| crystal | space group | theory | remark | formation energy [eV/atom] |
|---|---|---|---|---|
| Si3TiO8 | Cmmm | SevenNet-0 (machine-learned potential) | - | -2.1 |
| Li2PbIn | I4/mmm | DFT (LDA) | doubtful: it includes the strain energy of another functional's geometry | -0.3 |
| ZrGeSi2O8 | Pm | r2SCAN+D3(BJ)-ATM | - | -2.7 |
| Bi2CoAlO6 | P4/mmm | DFT (PBE) | - | -1.5 |
| ZnMgAsI | P3m1 | SevenNet-0 (machine-learned potential) | - | -0.5 |
| TiMg2GeO6 | R3 | DFT (PBE) | - | -2.5 |
| AlBNSb | P-6m2 | PET-MAD-S 1.6+D3(BJ) (machine-learned potential) | - | 0.3 |
| RuMnO4 | Cmmm | DFT (LDA) | doubtful: it includes the strain energy of another functional's geometry | -1.7 |